{"compound": "SnNiAu₂", "space_group": "P4/mmm", "method": "MACE-MPA-0 (machine-learned potential)", "energy of formation [eV per atom]": 0.04}